DFT results

hydroxylated (101) face of α-cristobalite SiO2 with 4.9 OH nm⁻² present as single silanols, band of the bend of CH bonded to two C and Hf (the 6th highest in wavenumber of 6 such; 6 modes per cell) at the reacting site after the step O-H* + HfCp2Cl2 → O-Hf(C5H5)2Cl* + HCl, cell area 1.6 nm²
functional: r2SCAN+rVV10
remark: such values missed their lab check in r2SCAN+rVV10; the product may have lower forms
harmonic band position averaged over modes with intensities as weights: 840 cm^-1
harmonic frequency with H replaced by D: 645 cm^-1